Calculated properties

When the reaction SiH4(g) + H* → SiH3* + H2(g) (exchange with a surface group; the molecule's Si atom gives one of its own H atoms to the leaving group, and takes the surface's) at a surface Si atom that is rebonded to a step on H-covered Si(001)-2×1 with rebonded SB steps (4.73 nm² cell) is calculated with r2SCAN+rVV10 (remark: not checked against measurements), the adsorption energy before reaction (negative if bound) is -0.20 eV, the reaction energy (from the separated reactants to the separated products) is -0.16 eV, the reaction energy (from the separated reactants to the adsorbed products, before desorption) is -0.21 eV and the desorption energy of the gaseous product is 0.05 eV. When the reaction SiH2Cl2(g) → SiH2Cl* + Cl* (dissociative adsorption) at the two atoms of one dimer (bare Ge and bare Ge) on otherwise H-covered Si0.5Ge0.5(001)-2×1, strained to the lattice of Si (−2.0%) (2.36 nm² cell) is calculated with rev-vdW-DF2//r2SCAN+rVV10 (remark: not checked against measurements; one random arrangement of the alloy), the adsorption energy before reaction (negative if bound) is -0.42 eV and the reaction energy (from the separated reactants to the product) is -1.27 eV. We ran RPBE//r2SCAN+rVV10 on the etch step (*O)3Ge(OH) + HF(g) → (*O)3GeF + H2O(g) (HF replacing OH; Ge in place of the reacting Si atom) on α-cristobalite SiO2(101) with 4.9 single silanols per nm² (1.63 nm² cell) (remark: not checked against measurements) and found that its adsorption energy before reaction (negative if bound) is -0.38 eV, its reaction energy (from the separated reactants to the separated products) is -0.24 eV, its reaction energy (from the separated reactants to the adsorbed products, before desorption) is -0.59 eV and its desorption energy of the gaseous product is 0.35 eV. We ran RPBE//r2SCAN+rVV10 on the reaction N-H* + Ru(EtCp)2 → N-Ru(EtCp)* + EtCpH (first ligand exchange) on NH2/NH-terminated β-Si3N4(0001) (6.0 NH2 nm⁻², 6.0 NH nm⁻²) (1.50 nm² cell) (remark: not checked against measurements) and found that its adsorption energy before reaction (negative if bound) is 0.30 eV, its reaction energy (from the separated reactants to the separated products) is 2.15 eV, its reaction energy (from the separated reactants to the separated products, at the best site found) is 2.22 eV, its reaction energy (from the separated reactants to the adsorbed products, before desorption) is 3.40 eV and its desorption energy of the gaseous product is -1.26 eV. We ran r2SCAN+rVV10 on the reaction AsH3(g) → AsH2* + H* (dissociative adsorption) at the two atoms of one dimer (bare Ge and bare Ge) on otherwise H-covered Ge(001)-2×1 (2.56 nm² cell) (remark: not checked against measurements) and found that its adsorption energy before reaction (negative if bound) is -0.74 eV and its reaction energy (from the separated reactants to the product) is -1.92 eV. When the reaction O-ZnEt* + OH → O-Zn(OH)* + Et (ligand's substitution by a radical; following O-H* + ZnEt2 → O-ZnEt* + C2H6; the grafted Zn is bonded to one O and one OH of the surface) on OH-covered wurtzite ZnO(0001) with 5.6 bridging OH groups per nm² (1.08 nm² cell) is calculated with HSE06-D3(BJ)//r2SCAN+rVV10 (remark: not checked against measurements; the polar slab has an unscreened field; the surface has already gained unpaired spins), the adsorption energy before reaction (negative if bound) is -2.05 eV. When the reaction H2S(g) → SH* + H* (dissociative adsorption) at the two atoms of one dimer (bare As and bare As) on clean GaAs(001)-c(4×4)β surface (the dimer is the middle one of its block, 1.28 nm² cell) is calculated with rev-vdW-DF2//r2SCAN+rVV10 (remark: not checked against measurements), the adsorption energy before reaction (negative if bound) is -0.19 eV and the reaction energy (from the separated reactants to the product) is 0.80 eV. When the reaction N2(g) → N2* (addition to dangling bonds; one N atom bonds to each site) at an atom of a step's edge and a top atom bonded to it (bare Si and bare C) on stepped 4H-SiC(000-1) surface with bilayer steps, H-terminated except at the reaction site (2.62 nm² cell) is calculated with RPBE//r2SCAN+rVV10 (remark: not checked against measurements), the adsorption energy before reaction (negative if bound) is 0.11 eV and the reaction energy (from the separated reactants to the product) is 1.30 eV.